DFT-HSE06 predicts that Ba2TaO3N (Immm) has a calculated energy gap of 1.87 eV.
r2SCAN+rVV10 gives La7Lu (P-6m2, #187) a calculated energy gap of 0.00 eV.
DFT-HSE06 predicts that TlIrI6 (R-3m, #166) has a calculated energy gap of 0.88 eV.
DFT-HSE06 predicts that LiNbO3-type LiTaO3 has a calculated energy gap of 5.46 eV. When it is measured, the band gap is 4.7 eV.
DFT-r2SCAN predicts that LaThBe4B4 (P4/mmm, #123) has a calculated energy gap of 0.00 eV.
DFT-HSE06 gives Zn2SeCl2 (I-4m2, #119) a calculated energy gap of 3.13 eV.
r2SCAN+rVV10 gives CsZnSbTe3 (Cmcm, #63) a calculated energy gap of 0.00 eV.
DFT-HSE06 gives KCoC4O4 (R3, #146) a calculated energy gap of 5.20 eV.
DFT-HSE06 predicts that KIO2F2 (P-4, #81) has a calculated energy gap of 5.79 eV.
DFT-HSE06 gives RbHS (P4/nmm, #129) a calculated energy gap of 4.08 eV.
rev-vdW-DF2 predicts that SnSb4 (R-3m, #166) has a calculated energy gap of 0.00 eV.
DFT-HSE06 gives ThTe2 (Fm-3m, #225) a calculated energy gap of 1.23 eV.
DFT-r2SCAN gives Ho2CrO6 (I41/acd) (remark: 4f levels left out) a calculated energy gap of 1.64 eV.
DD-r2SCANH with spin-orbit coupling gives AlTeI (P63mc, #186) a calculated energy gap of 2.69 eV.
DFT-HSE06 predicts that K3NbWO7 (Cmc21) has a calculated energy gap of 3.19 eV.
DFT-HSE06 predicts that SiBrCl (P21/m) has a calculated energy gap of 2.66 eV.
DFT-r2SCAN predicts that Zn2SbI (Pna21, #33) has a calculated energy gap of 1.66 eV.
DFT-HSE06 gives TlSbS2 (P21/m, #11) a calculated energy gap of 1.43 eV. Experimentally, TlSbS2 (P-1) has a band gap of 1.67 eV (direct).
DFT-HSE06 predicts that KI2Cl (P2/m) has a calculated energy gap of 2.04 eV.
DFT-HSE06 gives Zn2TeI2 (I-4m2, #119) a calculated energy gap of 2.94 eV.
DFT-HSE06 gives Rb2Ti6O13 (C2/m, #12) a calculated energy gap of 4.67 eV.
DFT-r2SCAN predicts that Nb2CN (P63/mmc) has a calculated energy gap of 0.00 eV.
DFT-HSE06 gives LiTaWO6 (P42nm) a calculated energy gap of 3.25 eV.
DFT-HSE06 gives Cs2HfF6 (Amm2, #38) a calculated energy gap of 7.82 eV.
DFT-HSE06 gives HgSbO3 (P-31m, #162) a calculated energy gap of 1.90 eV.
DFT-HSE06 predicts that Cs2ScInI6 (P-3m1, #164) has a calculated energy gap of 2.47 eV.
DFT-r2SCAN gives Na7Hf6F31 (R-3, #148) a calculated energy gap of 6.56 eV.
DFT-HSE06 predicts that Ba3MgTe2F4 (I-4m2) has a calculated energy gap of 3.22 eV.
DFT-HSE06 gives double perovskite Ba2MgWO6 (Fm-3m) a calculated energy gap of 4.42 eV.
DFT-HSE06 gives BaSb2Te2S2 (P21/m, #11) a calculated energy gap of 0.34 eV.
optB86b-vdW gives AgMgScBr6 (P312, #149) a calculated energy gap of 2.19 eV.
DFT-HSE06 gives TlAgHgI4 (I-4, #82) a calculated energy gap of 2.98 eV.